Within r²SCAN, Ta<sub>2</sub>NbB<sub>4</sub> [P1] is found to have an average bond length from Nb to its 7 closest atoms of 2.426 Å. PtNb<sub>2</sub>S<sub>4</sub>Se<sub>2</sub> [C2/m] was studied in r2SCAN+D3(BJ), where its average bond length from Nb to its 7 closest atoms equals 2.542 Å.